{"formula": "CaRh2As2", "sg": "No. 139", "xc": "DFT-PBE", "ρ [g/cm³]": 6.96, "energy of cohesion [eV per atom]": 4.61, "DOS(EF) [per eV per atom]": 0.82}
{"formula": "Pb2TeI2", "sg": "No. 164", "xc": "r2SCAN+rVV10", "magnetic moment [μB per atom]": 0.0}